PET-OMat-S (machine-learned potential) gives MgCdTe2 in R3m a volume of 35.4 Å^3/atom.

SCAN+rVV10 gives AuCdY4 in #123 a volume of 27.4 Å^3/atom.